First-principles data

| Crystal | Space group | Functional | Potassium 3p occupation number per atom | Centre of gravity of the occupied K 3p states with respect to the Fermi energy [eV] | Oxygen 2p occupation number per atom | Centre of gravity of the occupied O 2p states with respect to the Fermi energy [eV] | Bromine 4p occupation number per atom | Centre of gravity of the occupied Br 4p states with respect to the Fermi energy [eV] |
|---|---|---|---|---|---|---|---|---|
| K9O2Br3F | P-3m1, No. 164 | r2SCAN+rVV10 | 5.9 | -16.51 | 5.4 | -2.82 | 5.7 | -6.13 |